SnZrS3 [Pnma], (010) surface, 7.4 Å film by HSE06 => nearest-neighbor distance averaged over all atoms 2.433 Å, distance between the top and bottom atomic planes of the slab 7.521 Å, shortest interatomic distance 2.379 Å
ZrTiSi [I4/mmm], (001) surface, 22.0 Å film by r²SCAN => nearest-neighbor distance averaged over all atoms 2.703 Å, distance between the top and bottom atomic planes of the slab 19.68 Å, shortest interatomic distance 2.664 Å
In2SnTeO8 [Cmmm], (010)-oriented surface, film thickness 10.5 Å by HSE06 => nearest-neighbor distance averaged over all atoms 1.972 Å, distance between the top and bottom atomic planes of the slab 9.553 Å, shortest interatomic distance 1.892 Å
Y3Pd3Ag2 [P63/mcm], (10-11)-oriented surface, film thickness 4.4 Å by PBEsol => nearest-neighbor distance averaged over all atoms 2.721 Å, distance between the top and bottom atomic planes of the slab 3.305 Å, shortest interatomic distance 2.663 Å
YScRuAg [P4mm], (110)-oriented surface, film thickness 7.0 Å by r²SCAN => nearest-neighbor distance averaged over all atoms 2.765 Å, distance between the top and bottom atomic planes of the slab 5.090 Å, shortest interatomic distance 2.565 Å
Mg6PtAg2 [P-3m1], (10-11)-oriented surface, film thickness 14.7 Å by r²SCAN => nearest-neighbor distance averaged over all atoms 2.704 Å, distance between the top and bottom atomic planes of the slab 14.75 Å, shortest interatomic distance 2.577 Å
Zr3N2 [R3m], (11-20)-oriented surface, film thickness 6.4 Å by r²SCAN => nearest-neighbor distance averaged over all atoms 2.108 Å, distance between the top and bottom atomic planes of the slab 4.887 Å, shortest interatomic distance 2.014 Å
Bi3Sb2Te2 [C2/m], (100)-oriented surface, film thickness 21.6 Å by r²SCAN => nearest-neighbor distance averaged over all atoms 2.989 Å, distance between the top and bottom atomic planes of the slab 20.14 Å, shortest interatomic distance 2.901 Å
CaPd4P2 [P42/mnm], (001)-oriented surface, film thickness 3.7 Å by r²SCAN => nearest-neighbor distance averaged over all atoms 2.388 Å, distance between the top and bottom atomic planes of the slab 2.033 Å, shortest interatomic distance 2.288 Å
Sc4CNO2 [I4/mmm], (100) surface, 9.0 Å film by r²SCAN => nearest-neighbor distance averaged over all atoms 2.194 Å, distance between the top and bottom atomic planes of the slab 6.907 Å, shortest interatomic distance 2.160 Å
HfGeO4 [P4/nbm], (100) surface, 7.6 Å film by HSE06 => nearest-neighbor distance averaged over all atoms 1.833 Å, distance between the top and bottom atomic planes of the slab 6.946 Å, shortest interatomic distance 1.763 Å
NiFe2Se4 [C2/m], (001)-oriented surface, film thickness 10.4 Å by PBEsol => nearest-neighbor distance averaged over all atoms 2.305 Å, distance between the top and bottom atomic planes of the slab 9.957 Å, shortest interatomic distance 2.215 Å